1. orthorhombic AlZn2Ir2NiHf3 in Amm2: r2SCAN density of states at the Fermi level with spin-orbit coupling 0.53 per eV per atom, E_coh with spin-orbit coupling 5.40 eV per atom
2. KLuCu2Sb2 in P-3m1: r²SCAN+rVV10 density of states at the Fermi level with spin-orbit coupling 0.18 per eV per atom
3. monoclinic Sn6AuSe3S2 in C2/m: r²SCAN+rVV10 density of states at the Fermi level with spin-orbit coupling 0.29 per eV per atom
4. hexagonal gadolinium platinum arsenide (GdPtAs) in P6_3/mmc: r2SCAN density of states at the Fermi level with spin-orbit coupling 0.19 per eV per atom
5. tetragonal yttrium cobalt tin germanide (YCo4Sn2Ge4) in I-42m: r2SCAN density of states at the Fermi level with spin-orbit coupling 0.36 per eV per atom
6. cubic V15Pt intermetallic in Pm-3m: r2SCAN density of states at the Fermi level with spin-orbit coupling 1.29 per eV per atom, E_coh with spin-orbit coupling 4.81 eV per atom
7. monoclinic Bi2La4SbN2 in C2/m: r²SCAN+rVV10 density of states at the Fermi level with spin-orbit coupling 0.18 per eV per atom
8. Sn3S in Pmm2: r²SCAN+rVV10 density of states at the Fermi level with spin-orbit coupling 0.34 per eV per atom
9. rhombohedral Sb8S3 in R-3m: r²SCAN+rVV10 density of states at the Fermi level with spin-orbit coupling 0.06 per eV per atom
10. tetragonal Ti5TaRh2 intermetallic in I4/mmm: r2SCAN density of states at the Fermi level with spin-orbit coupling 0.77 per eV per atom, E_coh with spin-orbit coupling 5.56 eV per atom
11. monoclinic Sc8IrZn2 intermetallic in C2/m: r2SCAN density of states at the Fermi level with spin-orbit coupling 0.61 per eV per atom, E_coh with spin-orbit coupling 4.14 eV per atom
12. tetragonal La2MgPt3Zn4 intermetallic in P-4m2: r2SCAN density of states at the Fermi level with spin-orbit coupling 0.52 per eV per atom, E_coh with spin-orbit coupling 3.83 eV per atom
13. tetragonal Sc2AuSn intermetallic in I4/mmm: r2SCAN density of states at the Fermi level with spin-orbit coupling 0.63 per eV per atom
14. tetragonal Pd2CuAu intermetallic in P4/mmm: r2SCAN density of states at the Fermi level with spin-orbit coupling 0.62 per eV per atom
15. orthorhombic titanium tin antimonide (TiSnSb) in Fddd: r2SCAN density of states at the Fermi level with spin-orbit coupling 0.52 per eV per atom
16. Mg4Rh2SnGe in P-6m2: r2SCAN density of states at the Fermi level with spin-orbit coupling 0.29 per eV per atom
17. rhombohedral Au6Zn7 intermetallic in R-3m: r2SCAN density of states at the Fermi level with spin-orbit coupling 0.24 per eV per atom
18. orthorhombic cerium protactinium sulfide (CePaS3) in Pnma: r2SCAN density of states at the Fermi level with spin-orbit coupling 0.61 per eV per atom
19. orthorhombic silver gold telluride (Ag14AuTe) in Amm2: r2SCAN density of states at the Fermi level with spin-orbit coupling 0.28 per eV per atom
20. Zr4ZnSn in P4/mcc: r2SCAN density of states at the Fermi level with spin-orbit coupling 0.97 per eV per atom
21. monoclinic Hf8MoPt2 intermetallic in C2/m: r2SCAN density of states at the Fermi level with spin-orbit coupling 0.58 per eV per atom
22. V6Mo5Sn in Immm: r2SCAN density of states at the Fermi level with spin-orbit coupling 0.70 per eV per atom
23. monoclinic CrSbS2 in Pc: r²SCAN+rVV10 density of states at the Fermi level with spin-orbit coupling 0.16 per eV per atom
24. Pt2AgGa2 in P4/mbm: r2SCAN density of states at the Fermi level with spin-orbit coupling 0.21 per eV per atom
25. Lu5Au2Te2 in Cmce: r²SCAN+rVV10 density of states at the Fermi level with spin-orbit coupling 0.77 per eV per atom
26. tetragonal BaCa2LaPt intermetallic in P4/mmm: r2SCAN density of states at the Fermi level with spin-orbit coupling 0.75 per eV per atom
27. tetragonal HfZr4Cu intermetallic in P4/mmm: r2SCAN density of states at the Fermi level with spin-orbit coupling 1.13 per eV per atom, E_coh with spin-orbit coupling 5.40 eV per atom
28. Y8Sn3SbTe4 in R-3m: r²SCAN+rVV10 density of states at the Fermi level with spin-orbit coupling 0.20 per eV per atom
29. hexagonal Sr3Zn3Bi intermetallic in P6_3/m: r2SCAN density of states at the Fermi level with spin-orbit coupling 0.40 per eV per atom
30. orthorhombic strontium gold antimonide (Sr2Au5Sb3) in Ibam: r²SCAN+rVV10 density of states at the Fermi level with spin-orbit coupling 0.32 per eV per atom
31. tetragonal In14GaBi intermetallic in P4/mmm: r2SCAN density of states at the Fermi level with spin-orbit coupling 0.43 per eV per atom
32. AuCu3-type YTl3 in Pm-3m: r2SCAN density of states at the Fermi level with spin-orbit coupling 0.60 per eV per atom